With r²SCAN+D3(BJ), we obtain for RaSrS2 in R-3m, No. 166 a static εr of 12. Calculations on Al6N2P2SbAs in P1 with MACE-MPA-0 (machine-learned potential) yield a GH of 38.02 GPa, a polycrystalline Young's modulus (Hill) of 99.91 GPa, a ν (Hill average) of 0.314, a longitudinal sound velocity vl (polycrystalline) of 6.391 km/s, an aggregate shear-wave velocity VS of 3.328 km/s and a Debye characteristic temperature from elastic data of 422.4 K. Calculations on Na2BaP2 in I4/mmm, No. 139 with GGA-PBEsol yield a heat of formation of -0.6 eV atom⁻¹. Calculations on MoAlB4 in P6/mmm, No. 191 with GGA-PBEsol (remark: without LO-TO splitting) yield a highest phonon wavenumber at q = 0 (without LO–TO splitting) of 902 1/cm.